Calculated properties

Crystal  Symmetry  Method  Remark  E − E(P21/c) [meV per atom]
tetragonal hafnium(IV) oxide  -  SevenNet-l3i5+D3(BJ) (machine-learned potential)  -  46.05
molybdite (molybdic anhydride)  -  optB88-vdW  doubtful: it includes the strain energy of another functional's geometry  27.60
copper dichloride (CuCl₂)  P4/mmm  DFT (r2SCAN)  doubtful: it includes the strain energy of another functional's geometry  194.7
Ag2Te  I4/mmm  SevenNet-0 (machine-learned potential)  -  15.13
iron orthotantalate (FeTaO₄)  P2/c  PET-OMat-S (machine-learned potential)  -  -27.61
WO3  P4/nmm  DFT-PBEsol  doubtful: it includes the strain energy of another functional's geometry  3.57
orthorhombic zinc germanium dinitride  Pna2₁  DFT-PBEsol  -  -79.82
orthorhombic magnesium metasilicate perovskite  -  DFT-PBE  -  212.7